First-principles data

Compound; Symmetry; Case; Method; Remark; Result
rutile SnO2; P42/mnm; C on O's site, charge +2; DFT (r2SCAN); the vacancy's electrons may be shared out unevenly; "Bader charge of Sn (one atom 4.5 Å from the defect's centre) 2.56 e; Bader charge of O (one atom 5.3 Å from the defect's centre) -1.27 e"
isolated Sn atom on a suspended pristine 1H-TaS2 monolayer; -; as adsorbed; rev-vdW-DF2; -; "Bader charge of Sn 1.01 e; Hirshfeld moment of Sn 0.00 μB; net spin moment 0 μB; shortest Sn-S distance 2.62 Å; shortest Sn-Ta distance 3.30 Å"